Computed values

Compound & Case & Theory & Remark & q (E$_{VBM}$ ≤ E$_F$ ≤ E$_{CBM}$, GaAs) [e] \\
\hline
V_O defect in the vicinity of the interface between Al$_2$O$_3$ and the As-terminated (001) surface of GaAs & 4.0 Å from the upper As-terminated (001) face of GaAs, interface 1, into amorphous Al$_2$O$_3$, 3 Al bonded & r2SCAN & one site in one model; shallow levels aren't counted & 0.00 \\